Simulation summary

According to r2SCAN molecular dynamics, the recoil ejection of SiCl from the surface of Si0.5Ge0.5(100)-(2×1), with one Cl on each dimer atom (kick along the outward normal to the group SiCl as a whole, which has 2 Si-Si and 1 Si-Ge bonds to the surface and whose Si lies 2.10 Å below the highest atom, 1.22 nm² cell at 0 K, one trajectory after a recoil of 8.721 eV) has a magnetic moment within the SiCl's atomic spheres (at 120.33 fs) of 0.17 μB and a magnetic moment within the SiCl's atomic spheres (at 151.7 fs) of 0.18 μB.